The band of the antisymmetric Si-Cl stretch of Cl bonded to Si (mixed with the skeletal bend at Si bonded to three Cl and O; 3 modes per cell) at the reacting site after the step Hf-O-H* + SiCl4 → Hf-O-SiCl3* + HCl (earlier: HfCl4 binds at O-H and loses Cl as HCl, then H2O replaces the grafted group's Cl with OH, releasing HCl (three times)) on OH-terminated α-cristobalite SiO₂(101) with 4.9 single Si-OH groups per nm² (1.6 nm² cell) was studied in r2SCAN+rVV10 (remark: such values missed their lab check in r2SCAN+rVV10; the product may have lower forms), where its harmonic wavenumber of the band's lowest mode equals 595 cm-1, its harmonic wavenumber of the band's highest mode equals 624 cm-1, its harmonic wavenumber (as seen by a field normal to the surface) equals 621 cm-1 and its harmonic wavenumber (as seen by a field parallel to the surface) equals 603 cm-1.
Within r2SCAN+rVV10, the band of the antisymmetric B-H stretch of BH2 bonded to B and N (2 modes per cell) at the reacting site after the step N-H* + B2H6 → N-B2H5* + H2 on NH₂/NH-terminated β-Si₃N₄(0001) (6.0 NH₂ nm⁻², 6.0 NH nm⁻²) (1.5 nm² cell) (remark: such values missed their lab check in r2SCAN+rVV10; the product may have lower forms) is found to have a harmonic wavenumber of the band's lowest mode of 2579 cm-1 and a harmonic wavenumber of the band's highest mode of 2591 cm-1.
Within r2SCAN+rVV10, the band of the antisymmetric deformation of CH3 bonded to Si (6 modes per cell) at the reacting site after the step SiHMe3 → SiMe3* + H* on clean Ir(111) (1.0 nm² cell) (remark: such values missed their lab check in r2SCAN+rVV10; the product may have lower forms) is found to have a harmonic wavenumber of the band's lowest mode of 1409 cm-1 and a harmonic wavenumber of the band's highest mode of 1431 cm-1.
Within r2SCAN+rVV10, the band of the antisymmetric C-H stretch of CH3 bonded to N (mixed with the C-H stretch of CH3 bonded to N; the 3rd highest in wavenumber of 3 such; 2 modes per cell) at the reacting site after the step Hf(NMe2)4 → Hf(NMe2)3* + NMe2* on Ru(0001) covered by a quarter monolayer of hcp-hollow O in a (2×2) structure (1.0 nm² cell) (remark: such values missed their lab check in r2SCAN+rVV10; the product may have lower forms) is found to have a harmonic wavenumber of the band's lowest mode of 2946 cm-1 and a harmonic wavenumber of the band's highest mode of 2956 cm-1.